tetragonal AlBaGa$_3$ (I4mm); MACE-MPA-0 (machine-learned potential); elastic stiffness c44 39.38 GPa; Poisson's ratio (Hill) 0.252; longitudinal wave velocity of the polycrystalline aggregate 4.027 km s⁻¹; polycrystalline transverse sound velocity 2.318 km s⁻¹; Debye temperature (elastic) 268.2 K